formula  symmetry  system  theory  ΔE_sub [eV]
YGa4InN6  #156  As on the N site (AsN) (site 3 of 6), site fraction 1/18  MACE-MPA-0+D3(BJ) (machine-learned potential)  1.2
monoclinic NbTe2  -  Ta on the Nb site (TaNb) (site 1 of 2), site fraction 1/9  r2SCAN+D3(BJ)  0.4